Relaxed structures from a DFT study of these cases:
- bis(acetylacetonato)dicarbonylruthenium adsorbed on amorphous Si3N4 with 4.3 NH2 and 4.3 NH per nm²
- the reaction N-H* + Ru(acac)2(CO)2 → N-Ru(acac)(CO)2* + Hacac (Ru(acac)2(CO)2 = bis(acetylacetonato)dicarbonylruthenium) on amorphous Si3N4 with 4.3 NH2 and 4.3 NH per nm²
- the reaction Ru(acac)2(CO)2 → RuC12H14O6* (in which the surface's Si-N bond parts; Ru(acac)2(CO)2 = bis(acetylacetonato)dicarbonylruthenium) on amorphous Si3N4 with 4.3 NH2 and 4.3 NH per nm²
- the reaction Ru(acac)2(CO)2 → Ru(acac)2(CO)* + CO (Ru(acac)2(CO)2 = bis(acetylacetonato)dicarbonylruthenium) on amorphous Si3N4 with 4.3 NH2 and 4.3 NH per nm²

They can include metastable forms and reference structures, such as a clean host or a free molecule. Learned potentials proposed many of the starting structures, and made any amorphous part.

A slab (C12H70N92O6RuSi62), relaxed in r2SCAN+rVV10 with the first 78 atoms held:
243
Lattice="14.8504 0 0 -0.2059 15.6823 0 0 0 32.5" pbc="T T F"
H 13.02 4.703 6
H 5.492 12.544 6
H 11.577 2.737 6.169
H 2.224 5.796 6.18
H 4.048 10.578 6.169
H 9.546 13.637 6.18
H 4.895 0.087 6.398
H 6.408 2.757 6.418
H 12.217 7.928 6.398
H 13.73 10.598 6.418
H 0.223 4.558 6.589
H 7.545 12.399 6.589
H 4.157 3.87 6.727
H 11.479 11.711 6.727
H 0.017 7.137 6.786
H 7.34 14.978 6.786
Si 12.192 3.86 6.898
Si 4.664 11.701 6.898
H 9.923 7.277 7.009
H 2.395 15.118 7.009
H 13.265 0.943 7.178
H 5.736 8.784 7.178
N 12.342 7.451 7.282
N 4.814 15.292 7.282
H 1.965 1.413 7.474
N 8.97 2.868 7.483
N 0.587 4.529 7.536
Si 2.178 5.07 7.478
H 9.287 9.254 7.474
N 1.441 10.709 7.483
N 7.909 12.37 7.536
Si 9.501 12.911 7.478
N 3.631 4.099 7.553
H 8.647 6.42 7.608
H 5.314 6.986 7.606
N 10.953 11.94 7.553
H 1.118 14.262 7.608
H 12.636 14.827 7.606
Si 7.124 2.7 7.714
N 10.98 4.927 7.706
Si 14.446 10.541 7.714
N 3.452 12.768 7.706
N 5.484 6.014 7.828
N 12.807 13.855 7.828
Si 10.975 6.671 7.867
Si 13.918 7.426 7.882
Si 3.447 14.512 7.867
Si 6.389 15.267 7.882
N 8.33 5.551 8.019
N 0.802 13.392 8.019
N 13.073 3.293 8.276
N 5.545 11.134 8.276
N 2.119 1.667 8.433
Si 9.514 4.366 8.401
N 9.441 9.508 8.433
Si 1.986 12.207 8.401
N 6.909 1.189 8.522
Si 13.011 1.568 8.501
N 14.232 9.03 8.522
Si 5.483 9.41 8.501
Si 4.238 5.205 8.708
Si 11.56 13.046 8.708
Si 14.318 4.451 8.774
Si 6.811 5.541 8.783
N 2.79 6.118 8.84
Si 6.79 12.292 8.774
Si 14.133 13.382 8.783
N 10.112 13.959 8.84
Si 9.845 1.893 8.914
N 6.641 3.792 8.904
Si 2.317 9.734 8.914
N 13.964 11.633 8.904
N 11.346 1.037 8.985
N 3.818 8.878 8.985
N 14.023 6.166 9.137
N 6.495 14.007 9.137
N 10.729 7.092 9.543
N 3.201 14.934 9.543
Si 3.13 1.02 9.638
N 14.385 1.173 9.558
Si 0.959 2.194 9.61
Si 10.461 8.868 9.632
N 6.859 9.013 9.564
Si 8.286 10.034 9.618
N 9.846 3.391 9.787
Si 2.903 7.546 9.845
N 2.313 11.235 9.783
Si 10.219 15.385 9.837
N 9.023 0.718 9.901
N 1.501 8.552 9.893
N 4.611 1.691 9.991
Si 5.524 3.093 10.009
N 0.446 3.791 9.995
N 11.944 9.53 10.006
Si 12.865 10.94 10.044
N 7.773 11.633 9.995
Si 7.367 1.074 10.218
Si 14.706 8.931 10.22
N 4.679 4.536 10.341
N 6.426 6.393 10.304
N 12 12.381 10.341
N 13.736 14.242 10.305
N 2.129 1.857 10.81
Si 13.821 6.341 10.827
N 9.469 9.706 10.814
Si 6.278 14.175 10.822
Si 14.521 0.037 10.892
Si 6.984 7.878 10.903
N 6.69 2.448 11.142
Si 11.045 6.262 11.103
N 14.096 10.321 11.116
Si 3.51 14.128 11.118
N 6.352 0.094 11.232
N 13.686 7.949 11.247
N 12.532 5.325 11.291
N 4.99 13.174 11.301
Si 10.184 3.415 11.445
Si 2.642 11.266 11.436
Si 5.765 5.345 11.485
N 3.518 7.368 11.467
Si 13.042 13.225 11.498
N 10.834 15.201 11.453
Si 4.979 1.075 11.632
Si 0.712 4.335 11.617
N 0.419 5.974 11.593
N 8.426 7.307 11.622
Si 12.265 8.864 11.621
Si 8.028 12.173 11.622
N 7.727 13.811 11.593
N 0.905 15.156 11.614
N 11.709 2.641 11.787
N 9.983 5.093 11.755
N 4.169 10.501 11.77
N 2.439 12.947 11.759
N 11.087 7.674 12.141
N 3.56 15.563 12.144
N 2.319 4.31 12.227
N 9.629 12.158 12.247
N 13.686 0.741 12.262
Si 11.936 0.935 12.257
Si 2.666 2.633 12.275
N 7.21 4.731 12.312
N 6.15 8.586 12.272
Si 4.403 8.801 12.268
Si 10.014 10.493 12.275
N 14.488 12.615 12.336
Si 12.733 3.95 12.38
Si 8.544 5.774 12.413
Si 5.2 11.777 12.369
Si 0.996 13.63 12.414
N 9.092 2.678 12.537
Si 3.129 5.896 12.526
H 0.575 6.445 12.479
N 1.548 10.497 12.506
Si 10.424 13.754 12.542
H 7.857 14.312 12.465
Si 7.444 3.041 12.563
N 14.401 3.461 12.581
N 11.665 10.174 12.602
Si -0.084 10.939 12.556
N 6.865 11.296 12.575
N 4.311 2.316 12.692
H 4.757 3.219 12.834
Si 9.473 7.945 12.845
Si 2.148 0.111 12.85
N 4.766 5.483 12.859
N 12.078 13.506 12.891
H 9.463 1.928 13.112
Si 14.686 1.872 13.226
H 1.963 9.908 13.222
N 1.602 1.688 13.326
N 8.947 9.526 13.33
Si 7.174 9.71 13.264
H 12.117 10.402 13.481
H 5.208 5.653 13.749
H 12.41 13.028 13.716
N 2.21 6.47 13.839
H 14.296 7.679 13.817
N 11.309 0.923 13.88
N 9.02 6.616 13.873
N 3.779 8.905 13.878
N 9.481 14.29 13.861
N 1.475 14.47 13.877
N 6.868 2.316 14.001
N 12.251 4.423 13.974
N 4.681 12.063 14.003
H 11.277 4.662 14.098
N 14.102 10.513 14.099
H 3.737 12.412 14.113
H 5.894 2.217 14.237
H 2.283 7.414 14.189
H 9.439 15.244 14.178
H 3.962 9.824 14.273
H 11.539 0.087 14.406
H 11.678 1.713 14.398
H 8.911 13.64 14.376
H 1.867 5.819 14.528
H 13.472 6.246 14.495
H 9.606 6.232 14.6
H 3.973 8.201 14.576
H 14.526 9.74 14.603
H 5.304 12.63 14.564
H 2.044 14.074 14.611
H 12.558 3.783 14.697
C 13.823 7.256 14.703
H 14.091 11.313 14.72
N 14.043 1.806 14.837
H 7.455 2.372 14.819
H 12.943 7.876 14.913
N 6.705 9.547 14.909
H 13.859 0.86 15.148
H 5.857 10.011 15.204
H 14.683 2.223 15.505
H 5.809 7.258 15.632
H 7.455 9.76 15.551
H 4.682 5.894 15.86
C 14.748 7.332 15.872
O 0.605 8.399 15.921
O 2.427 11.542 16.186
C 5.288 6.64 16.377
H 14.136 5.437 16.564
O 3.28 7.822 16.636
C 2.213 10.537 16.7
C 14.764 6.285 16.801
H 6.043 6.148 16.987
C 4.388 7.519 17.193
Ru 1.776 8.933 17.528
C 0.65 6.22 17.99
C 0.343 9.791 18.338
H 14.758 4.231 18.41
O 1.393 7.136 18.468
C 4.816 7.955 18.45
C 0.59 4.971 18.821
H 5.787 7.61 18.775
O 14.31 10.321 18.841
H 1.593 4.542 18.887
O 2.965 9.297 19.16
C 4.118 8.786 19.332
H 0.287 5.228 19.837
C 4.75 9.156 20.644
H 4.88 10.239 20.686
H 5.713 8.673 20.789
H 4.075 8.883 21.456

A slab (C12H70N92O6RuSi62), relaxed in r2SCAN+rVV10 with the first 78 atoms held:
243
Lattice="14.8504 0 0 -0.2059 15.6823 0 0 0 32.5" pbc="T T F"
H 13.02 4.703 6
H 5.492 12.544 6
H 11.577 2.737 6.169
H 2.224 5.796 6.18
H 4.048 10.578 6.169
H 9.546 13.637 6.18
H 4.895 0.087 6.398
H 6.408 2.757 6.418
H 12.217 7.928 6.398
H 13.73 10.598 6.418
H 0.223 4.558 6.589
H 7.545 12.399 6.589
H 4.157 3.87 6.727
H 11.479 11.711 6.727
H 0.017 7.137 6.786
H 7.34 14.978 6.786
Si 12.192 3.86 6.898
Si 4.664 11.701 6.898
H 9.923 7.277 7.009
H 2.395 15.118 7.009
H 13.265 0.943 7.178
H 5.736 8.784 7.178
N 12.342 7.451 7.282
N 4.814 15.292 7.282
H 1.965 1.413 7.474
N 8.97 2.868 7.483
N 0.587 4.529 7.536
Si 2.178 5.07 7.478
H 9.287 9.254 7.474
N 1.441 10.709 7.483
N 7.909 12.37 7.536
Si 9.501 12.911 7.478
N 3.631 4.099 7.553
H 8.647 6.42 7.608
H 5.314 6.986 7.606
N 10.953 11.94 7.553
H 1.118 14.262 7.608
H 12.636 14.827 7.606
Si 7.124 2.7 7.714
N 10.98 4.927 7.706
Si 14.446 10.541 7.714
N 3.452 12.768 7.706
N 5.484 6.014 7.828
N 12.807 13.855 7.828
Si 10.975 6.671 7.867
Si 13.918 7.426 7.882
Si 3.447 14.512 7.867
Si 6.389 15.267 7.882
N 8.33 5.551 8.019
N 0.802 13.392 8.019
N 13.073 3.293 8.276
N 5.545 11.134 8.276
N 2.119 1.667 8.433
Si 9.514 4.366 8.401
N 9.441 9.508 8.433
Si 1.986 12.207 8.401
N 6.909 1.189 8.522
Si 13.011 1.568 8.501
N 14.232 9.03 8.522
Si 5.483 9.41 8.501
Si 4.238 5.205 8.708
Si 11.56 13.046 8.708
Si 14.318 4.451 8.774
Si 6.811 5.541 8.783
N 2.79 6.118 8.84
Si 6.79 12.292 8.774
Si 14.133 13.382 8.783
N 10.112 13.959 8.84
Si 9.845 1.893 8.914
N 6.641 3.792 8.904
Si 2.317 9.734 8.914
N 13.964 11.633 8.904
N 11.346 1.037 8.985
N 3.818 8.878 8.985
N 14.023 6.166 9.137
N 6.495 14.007 9.137
N 10.729 7.092 9.543
N 3.201 14.934 9.543
Si 3.126 1.018 9.625
N 14.385 1.118 9.61
Si 0.932 2.157 9.613
Si 10.456 8.867 9.629
N 6.859 9.013 9.558
Si 8.282 10.038 9.613
N 9.853 3.392 9.789
Si 2.904 7.546 9.833
N 2.354 11.227 9.773
Si 10.225 15.392 9.834
N 9.025 0.711 9.895
N 1.499 8.543 9.878
N 4.598 1.692 9.998
Si 5.535 3.095 10.035
N 0.441 3.77 9.988
N 11.929 9.547 10.002
Si 12.874 10.94 10.037
N 7.768 11.634 9.997
Si 7.375 1.09 10.221
Si 14.705 8.909 10.204
N 4.682 4.539 10.339
N 6.419 6.393 10.315
N 12.036 12.411 10.336
N 13.935 14.194 10.399
N 2.086 1.768 10.818
Si 13.785 6.351 10.819
N 9.464 9.712 10.806
Si 6.251 14.193 10.822
Si 6.985 7.88 10.895
Si 14.614 0.009 11.078
N 6.774 2.487 11.099
Si 11.009 6.272 11.103
N 14.123 10.305 11.062
Si 3.449 14.122 11.117
N 6.337 0.119 11.249
N 13.661 7.957 11.245
N 12.489 5.345 11.262
N 4.953 13.195 11.299
Si 2.657 11.243 11.429
N 10.864 15.223 11.441
Si 10.168 3.427 11.454
Si 5.721 5.375 11.509
N 3.521 7.379 11.452
Si 13.08 13.189 11.529
Si 4.896 1.007 11.617
Si 0.69 4.367 11.592
N 0.395 6.004 11.559
N 8.425 7.321 11.615
Si 12.24 8.863 11.611
Si 8.025 12.199 11.614
N 7.7 13.829 11.585
N 2.371 12.932 11.695
N 11.696 2.687 11.835
N 9.94 5.106 11.758
N 4.186 10.508 11.844
N 11.065 7.688 12.143
N 3.501 15.522 12.142
Si 2.652 2.677 12.223
N 2.313 4.349 12.154
Si 10.012 10.52 12.25
N 9.638 12.189 12.218
N 13.688 0.813 12.302
Si 11.941 0.981 12.266
N 6.166 8.603 12.263
Si 4.413 8.787 12.276
N 0.815 15.057 12.296
Si 12.708 4.024 12.404
N 7.162 4.762 12.371
Si 8.51 5.796 12.428
Si 5.19 11.838 12.396
N 14.41 12.473 12.425
N 9.07 2.664 12.524
Si 7.431 3.076 12.546
Si 3.099 5.924 12.516
H 0.534 6.456 12.459
N 1.558 10.436 12.462
Si -0.099 10.799 12.544
Si 10.447 13.784 12.518
H 7.873 14.325 12.454
N 4.287 2.311 12.585
N 14.369 3.545 12.576
N 11.671 10.206 12.574
N 6.864 11.334 12.584
Si 0.98 13.391 12.58
Si 9.456 7.975 12.841
N 4.746 5.656 12.891
N 12.093 13.536 12.899
Si 2.273 0.23 13.184
Si 14.674 1.982 13.242
H 9.478 2.061 13.23
Si 7.163 9.746 13.219
H 1.991 9.906 13.211
N 1.568 1.842 13.301
H 4.804 2.736 13.344
N 8.941 9.566 13.314
H 12.059 10.34 13.501
H 5.055 5.164 13.717
H 12.393 12.998 13.701
N 2.099 6.474 13.795
N 9.453 14.334 13.799
N 11.322 0.929 13.896
N 8.984 6.66 13.88
N 3.819 8.749 13.913
N 4.577 12.371 13.934
N 6.693 2.533 14.015
N 12.244 4.622 13.95
H 11.323 5.027 14.034
N 14.116 10.108 14.006
H 14.267 9.113 14.125
H 2.515 12.449 14.07
H 4.569 13.371 14.114
H 6.6 1.543 14.206
H 2.213 7.4 14.179
N 1.588 12.881 14.183
H 9.546 15.262 14.184
H 11.625 0.099 14.396
H 11.714 1.719 14.403
H 4.079 7.901 14.405
H 4.231 9.517 14.434
H 9.017 13.661 14.407
H 1.75 5.796 14.454
H 9.53 6.291 14.644
H 12.467 4.044 14.748
H 4.956 11.888 14.739
O 2.371 15.476 14.7
N 13.966 1.975 14.819
N 6.508 9.696 14.826
H 14.442 10.577 14.843
H 6.972 3.012 14.86
H 14.656 14.631 14.915
H 7.07 14.952 14.908
H 6.388 8.753 15.176
H 13.856 1.071 15.259
O 3.701 3.571 15.288
C 1.43 13.32 15.417
H 14.439 2.58 15.477
H 7.099 10.188 15.487
C 3.533 2.468 15.588
C 0.199 14.082 15.771
O 4.789 15.584 15.814
H 6.686 13.672 16.04
C 6.955 14.731 15.971
H 14.295 13.356 16.096
H 2.837 11.922 16.18
Ru 3.211 0.833 16.342
C 2.345 12.864 16.397
H 7.899 14.893 16.488
C 5.833 15.554 16.539
H 0.391 14.753 16.604
C 1.619 1.528 16.939
O 0.679 1.977 17.431
C 2.86 13.605 17.444
O 2.663 14.856 17.642
C 6.209 0.5 17.776
O 4.076 1.541 18.088
H 3.938 11.886 18.219
H 7.168 0.374 18.258
C 3.79 12.945 18.426
H 4.751 13.467 18.42
C 5.254 1.264 18.466
H 3.378 13.059 19.432
C 5.614 1.833 19.81
H 5.414 2.905 19.815
H 6.653 1.652 20.073
H 4.967 1.383 20.566

A slab (H56N92Si62), relaxed in r2SCAN+rVV10 with the first 78 atoms held:
210
Lattice="14.8504 0 0 -0.2059 15.6823 0 0 0 32.5" pbc="T T F"
H 13.02 4.703 6
H 5.492 12.544 6
H 11.577 2.737 6.169
H 2.224 5.796 6.18
H 4.048 10.578 6.169
H 9.546 13.637 6.18
H 4.895 0.087 6.398
H 6.408 2.757 6.418
H 12.217 7.928 6.398
H 13.73 10.598 6.418
H 0.223 4.558 6.589
H 7.545 12.399 6.589
H 4.157 3.87 6.727
H 11.479 11.711 6.727
H 0.017 7.137 6.786
H 7.34 14.978 6.786
Si 12.192 3.86 6.898
Si 4.664 11.701 6.898
H 9.923 7.277 7.009
H 2.395 15.118 7.009
H 13.265 0.943 7.179
H 5.736 8.784 7.179
N 12.342 7.451 7.282
N 4.814 15.292 7.282
H 1.965 1.413 7.474
N 8.97 2.868 7.483
N 0.587 4.529 7.536
Si 2.178 5.07 7.478
H 9.287 9.254 7.474
N 1.441 10.709 7.483
N 7.909 12.37 7.536
Si 9.501 12.911 7.478
N 3.631 4.099 7.553
H 8.647 6.42 7.608
H 5.314 6.986 7.606
N 10.953 11.94 7.553
H 1.118 14.262 7.608
H 12.636 14.827 7.606
Si 7.124 2.7 7.714
N 10.98 4.927 7.706
Si 14.446 10.541 7.714
N 3.452 12.768 7.706
N 5.484 6.014 7.828
N 12.807 13.855 7.828
Si 10.975 6.671 7.867
Si 13.918 7.426 7.882
Si 3.447 14.512 7.867
Si 6.389 15.267 7.882
N 8.33 5.551 8.019
N 0.802 13.392 8.019
N 13.073 3.293 8.275
N 5.545 11.134 8.275
N 2.119 1.667 8.433
Si 9.514 4.366 8.401
N 9.441 9.508 8.433
Si 1.986 12.207 8.401
N 6.909 1.189 8.522
Si 13.011 1.568 8.501
N 14.232 9.03 8.522
Si 5.483 9.409 8.501
Si 4.238 5.205 8.707
Si 11.56 13.046 8.707
Si 14.318 4.451 8.774
Si 6.811 5.541 8.783
N 2.79 6.118 8.839
Si 6.79 12.292 8.774
Si 14.133 13.382 8.783
N 10.112 13.959 8.839
Si 9.845 1.893 8.914
N 6.641 3.792 8.904
Si 2.317 9.735 8.914
N 13.963 11.633 8.904
N 11.346 1.037 8.985
N 3.818 8.878 8.985
N 14.023 6.166 9.137
N 6.495 14.007 9.137
N 10.729 7.092 9.543
N 3.201 14.934 9.543
Si 3.137 1.026 9.631
N 14.389 1.172 9.559
Si 0.964 2.197 9.617
Si 10.45 8.861 9.639
N 6.855 9.008 9.559
Si 8.279 10.032 9.612
N 9.847 3.393 9.784
Si 2.9 7.546 9.842
N 2.313 11.233 9.786
Si 10.227 15.386 9.844
N 9.03 0.711 9.897
N 1.496 8.561 9.906
N 4.623 1.683 9.999
Si 5.541 3.096 10.039
N 0.451 3.794 9.997
N 11.93 9.534 9.989
Si 12.844 10.936 10.009
N 7.77 11.632 9.994
Si 7.382 1.084 10.216
Si 14.688 8.915 10.218
N 4.679 4.536 10.343
N 6.424 6.391 10.317
N 12 12.38 10.341
N 13.747 14.237 10.303
N 2.147 1.866 10.811
Si 13.808 6.333 10.824
N 9.447 9.694 10.813
Si 6.29 14.182 10.828
Si 14.521 0.037 10.897
Si 6.992 7.879 10.906
N 6.783 2.478 11.098
Si 11.038 6.287 11.115
N 14.007 10.288 11.142
Si 3.513 14.098 11.101
N 13.67 7.935 11.228
N 6.363 0.108 11.255
N 12.518 5.328 11.297
N 5.002 13.164 11.287
Si 10.179 3.425 11.437
Si 2.644 11.254 11.443
Si 5.726 5.372 11.508
N 3.523 7.365 11.457
Si 13.083 13.193 11.486
N 10.843 15.208 11.467
Si 4.933 1.015 11.614
Si 0.707 4.338 11.625
N 0.403 5.974 11.597
N 8.431 7.299 11.624
Si 12.299 8.917 11.629
Si 8.029 12.176 11.618
N 7.74 13.818 11.595
N 0.907 15.145 11.61
N 11.697 2.65 11.785
N 9.971 5.102 11.761
N 4.166 10.484 11.781
N 2.45 12.93 11.756
N 11.089 7.719 12.142
N 3.557 15.509 12.143
N 9.634 12.147 12.235
N 13.694 0.747 12.265
Si 11.951 0.949 12.268
Si 2.689 2.657 12.271
N 2.308 4.324 12.252
N 6.172 8.6 12.272
Si 4.429 8.782 12.269
Si 9.981 10.468 12.283
N 14.527 12.573 12.309
Si 12.729 3.936 12.37
N 7.169 4.751 12.371
Si 8.527 5.776 12.427
Si 5.198 11.773 12.366
Si 1.011 13.615 12.41
N 9.088 2.676 12.525
Si 7.442 3.07 12.541
Si 3.112 5.921 12.547
H 0.553 6.472 12.47
N 1.555 10.522 12.542
Si 10.446 13.733 12.532
H 7.892 14.299 12.477
N 4.339 2.332 12.588
N 14.391 3.458 12.573
Si -0.095 10.885 12.564
N 6.861 11.308 12.572
N 11.63 10.156 12.689
Si 2.149 0.104 12.841
Si 9.472 7.943 12.849
H 12.075 11.059 12.825
N 4.763 5.659 12.897
N 12.087 13.341 12.863
H 1.886 9.718 13.062
H 9.465 2.008 13.184
N 1.627 1.684 13.327
Si 14.707 1.877 13.266
N 8.93 9.511 13.329
Si 7.175 9.742 13.278
H 4.801 2.602 13.45
H 5.104 5.2 13.729
N 2.142 6.497 13.83
H 12.52 13.409 13.771
N 9.522 14.333 13.838
N 11.392 0.99 13.921
N 9.016 6.62 13.884
N 3.819 8.813 13.9
N 1.48 14.461 13.867
N 6.749 2.493 14.028
N 12.199 4.247 14.003
N 14.174 10.166 13.999
N 4.668 12.082 13.997
H 11.264 4.636 14.061
H 3.744 12.491 14.07
H 6.844 1.502 14.217
H 2.304 7.418 14.211
H 13.201 10.06 14.234
H 9.744 15.254 14.198
H 11.504 1.935 14.283
H 3.939 9.742 14.294
H 11.902 0.374 14.545
H 12.822 4.846 14.532
H 1.721 5.841 14.468
H 4.251 8.139 14.522
H 9.198 13.68 14.535
H 9.6 6.236 14.613
H 5.314 12.629 14.552
H 2.03 14.082 14.623
H 7.065 3.001 14.845
H -0.083 10.193 14.814
N 14.215 1.746 14.905
N 6.721 9.772 14.922
H 13.449 2.331 15.209
H 5.819 10.126 15.197
H 7.041 9.025 15.519
H 0.133 1.809 15.557

A slab (C7H62N92O4RuSi62), relaxed in r2SCAN+rVV10 with the first 78 atoms held:
228
Lattice="14.8504 0 0 -0.2059 15.6823 0 0 0 32.5" pbc="T T F"
H 13.02 4.703 6
H 5.492 12.544 6
H 11.577 2.737 6.169
H 2.224 5.796 6.18
H 4.048 10.578 6.169
H 9.546 13.637 6.18
H 4.895 0.087 6.398
H 6.408 2.757 6.418
H 12.217 7.928 6.398
H 13.73 10.598 6.418
H 0.223 4.558 6.589
H 7.545 12.399 6.589
H 4.157 3.87 6.727
H 11.479 11.711 6.727
H 0.017 7.137 6.786
H 7.34 14.978 6.786
Si 12.192 3.86 6.898
Si 4.664 11.701 6.898
H 9.923 7.277 7.009
H 2.395 15.118 7.009
H 13.265 0.943 7.179
H 5.736 8.784 7.179
N 12.342 7.451 7.282
N 4.814 15.292 7.282
H 1.965 1.413 7.474
N 8.97 2.868 7.483
N 0.587 4.529 7.536
Si 2.178 5.07 7.478
H 9.287 9.254 7.474
N 1.441 10.709 7.483
N 7.909 12.37 7.536
Si 9.501 12.911 7.478
N 3.631 4.099 7.553
H 8.647 6.42 7.608
H 5.314 6.986 7.606
N 10.953 11.94 7.553
H 1.118 14.262 7.608
H 12.636 14.827 7.606
Si 7.124 2.7 7.714
N 10.98 4.927 7.706
Si 14.446 10.541 7.714
N 3.452 12.768 7.706
N 5.484 6.014 7.828
N 12.807 13.855 7.828
Si 10.975 6.671 7.867
Si 13.918 7.426 7.882
Si 3.447 14.512 7.867
Si 6.389 15.267 7.882
N 8.33 5.551 8.019
N 0.802 13.392 8.019
N 13.073 3.293 8.275
N 5.545 11.134 8.275
N 2.119 1.667 8.433
Si 9.514 4.366 8.401
N 9.441 9.508 8.433
Si 1.986 12.207 8.401
N 6.909 1.189 8.522
Si 13.011 1.568 8.501
N 14.232 9.03 8.522
Si 5.483 9.409 8.501
Si 4.238 5.205 8.707
Si 11.56 13.046 8.707
Si 14.318 4.451 8.774
Si 6.811 5.541 8.783
N 2.79 6.118 8.839
Si 6.79 12.292 8.774
Si 14.133 13.382 8.783
N 10.112 13.959 8.839
Si 9.845 1.893 8.914
N 6.641 3.792 8.904
Si 2.317 9.735 8.914
N 13.963 11.633 8.904
N 11.346 1.037 8.985
N 3.818 8.878 8.985
N 14.023 6.166 9.137
N 6.495 14.007 9.137
N 10.729 7.092 9.543
N 3.201 14.934 9.543
Si 3.138 1.026 9.632
N 14.391 1.182 9.557
Si 0.967 2.203 9.616
Si 10.438 8.852 9.644
N 6.856 9.007 9.554
Si 8.272 10.032 9.608
N 9.849 3.392 9.783
Si 2.901 7.544 9.844
N 2.304 11.231 9.787
Si 10.228 15.386 9.847
N 9.031 0.709 9.896
N 1.495 8.559 9.9
N 4.626 1.679 9.996
Si 5.54 3.094 10.038
N 0.452 3.8 9.998
N 11.905 9.551 10.021
Si 12.844 10.939 10.002
N 7.771 11.632 9.993
Si 7.383 1.081 10.216
Si 14.693 8.913 10.219
N 4.675 4.533 10.341
N 6.414 6.39 10.313
N 12.001 12.381 10.339
N 13.734 14.255 10.29
N 2.152 1.876 10.809
Si 13.812 6.321 10.824
N 9.436 9.687 10.815
Si 6.293 14.178 10.83
Si 14.523 0.047 10.892
Si 6.988 7.874 10.9
N 6.78 2.473 11.097
Si 11.039 6.284 11.12
Si 3.519 14.096 11.101
N 13.676 7.926 11.222
N 13.976 10.274 11.155
N 6.366 0.104 11.255
N 12.517 5.329 11.3
N 5.007 13.158 11.285
Si 10.18 3.423 11.437
Si 2.635 11.25 11.445
Si 5.718 5.369 11.506
N 3.514 7.37 11.461
Si 13.082 13.211 11.473
N 10.845 15.2 11.472
Si 4.937 1.015 11.614
Si 0.706 4.336 11.631
N 0.403 5.972 11.603
N 8.436 7.294 11.6
Si 12.318 8.904 11.618
Si 8.019 12.167 11.622
N 7.741 13.81 11.604
N 0.915 15.154 11.588
N 11.698 2.652 11.791
N 9.968 5.101 11.752
N 4.155 10.483 11.788
N 2.456 12.928 11.756
N 11.09 7.728 12.145
N 3.56 15.509 12.14
N 9.634 12.131 12.23
N 13.696 0.745 12.266
Si 11.953 0.951 12.276
Si 2.693 2.661 12.272
N 2.308 4.327 12.258
N 6.164 8.594 12.26
Si 4.421 8.78 12.274
Si 9.939 10.453 12.287
N 14.535 12.591 12.256
Si 12.727 3.939 12.385
N 7.162 4.744 12.354
Si 8.516 5.768 12.412
Si 5.196 11.769 12.371
Si 1.015 13.627 12.391
N 9.084 2.668 12.514
Si 7.44 3.066 12.54
H 0.552 6.467 12.48
N 1.526 10.507 12.522
Si 10.445 13.727 12.537
H 7.887 14.284 12.492
N 4.341 2.332 12.585
N 14.389 3.455 12.576
Si 3.107 5.925 12.556
Si -0.117 10.914 12.562
H 12.04 11.106 12.627
N 6.859 11.288 12.571
N 11.643 10.167 12.74
Si 2.149 0.109 12.832
Si 9.455 7.923 12.85
N 4.76 5.659 12.894
N 12.085 13.308 12.855
H 1.871 9.756 13.108
H 9.471 2.038 13.206
N 1.628 1.686 13.322
Si 14.709 1.878 13.272
N 8.922 9.497 13.336
Si 7.155 9.706 13.282
H 4.807 2.601 13.446
H 5.116 5.246 13.742
N 2.137 6.515 13.833
H 12.519 13.372 13.765
N 9.527 14.311 13.85
N 11.391 0.99 13.924
N 8.984 6.605 13.861
N 3.857 8.815 13.918
N 1.466 14.468 13.851
N 6.75 2.501 14.03
N 12.204 4.259 14.011
N 14.044 10.378 14.026
N 4.676 12.088 13.999
H 11.283 4.676 14.09
H 3.757 12.505 14.084
H 2.354 7.424 14.221
H 9.745 15.238 14.198
H 6.874 1.521 14.251
H 11.502 1.933 14.293
H 3.946 9.755 14.296
H 1.761 5.86 14.5
H 4.344 8.179 14.54
H 11.884 0.367 14.555
H 12.842 4.821 14.563
H 5.331 12.618 14.56
H 9.275 13.653 14.574
H 1.986 14.092 14.628
H 9.499 6.256 14.652
H 7.015 3.047 14.84
Ru 12.29 9.933 14.811
H 14.688 10.437 14.815
N 14.22 1.743 14.908
N 6.698 9.571 14.92
H 13.454 2.318 15.228
H 5.888 10.076 15.248
C 11.552 8.333 15.275
C 10.767 10.742 15.498
H 0.133 1.773 15.567
O 11.277 7.257 15.592
H 7.465 9.675 15.57
O 9.885 11.416 15.799
O 13.435 10.055 16.514
H 0.818 8.779 17.001
C 13.66 9.288 17.536
O 10.65 9.473 17.701
C 0.282 9.204 17.854
H 0.669 10.215 18.002
C 12.768 8.6 18.328
C 11.332 8.671 18.343
H 10.557 6.714 18.676
H 0.487 8.611 18.743
H 13.215 7.959 19.077
C 10.631 7.657 19.227
H 9.624 8.002 19.455
H 11.181 7.456 20.146
